{"compound": "oxygen vacancy in low-density amorphous InGaZnO₄ (5.24 g/cm³)", "system": "model 7 (168 atoms/cell), Fermi level at E_C, reservoir ½O₂", "method": "DD-PBE0", "remark": "a learned potential made the glass; not checked against measurements; corrected for the glass's own relaxation; a lower path may be missing", "lowest formation energy plus long-range migration barrier (charge +2) [eV]": 5.01}
{"compound": "oxygen vacancy (V_O) in amorphous indium gallium zinc oxide with In:Ga:Zn = 1:1:2", "system": "model 8 (162 atoms/cell), Fermi level at E_C, reservoir ½O₂", "method": "r2SCAN", "remark": "a learned potential made the glass; not checked against measurements; corrected for the glass's own relaxation", "lowest formation energy plus long-range migration barrier (charge +2) [eV]": 3.19}
{"compound": "V_O defect in amorphous In-Zn oxide, In/Zn = 2/1", "system": "model 1 (168 atoms/cell), Fermi level at E_C, reservoir ½O₂", "method": "DD-PBE0", "remark": "a learned potential made the glass; not checked against measurements", "lowest formation energy plus long-range migration barrier (charge +2) [eV]": 2.78}
{"compound": "interstitial H in amorphous In-Ga-Zn oxide (In:Ga:Zn = 3:1:1)", "system": "168-atom sample no. 8, Fermi level at the conduction band minimum, against ½H2", "method": "HISS", "remark": "a learned potential made the glass; the activation energy is too high, to judge by measurements; the highest saddle's energy is only estimated", "lowest formation energy plus long-range migration barrier (charge +1) [eV]": 0.44}